Calculations on the (0001) surface of GeAs2Se4 (space group R-3m) with r2SCAN+rVV10 yield a semilocal EA of 4.38 eV and an ionisation potential from a semi-local functional of 4.92 eV.

With r2SCAN meta-GGA, we obtain for a (321)-oriented surface of β-Ti$_3$Au a surface energy σ of 2.2 J/m2.

Calculations on BaGa$_2$Ge$_2$O$_8$ (space group No. 15) with r2SCAN meta-GGA yield a ΔH$_f$ of -2.2 eV atom⁻¹.

Calculations on V$_\text{Mn}^{0}$ in Mn$_2$Ni$_5$Ge (space group No. 55) with r2SCAN meta-GGA yield a total magnetic moment change ΔM upon vacancy formation of -4.95 μB.